First-principles data

1. Y4Al4O11 in P1: evGW0 from r²SCAN least direct gap by evGW0 3.94 eV
2. GeSi$_3$O$_7$ in P3$_2$: evGW0 from r²SCAN least direct gap by evGW0 3.82 eV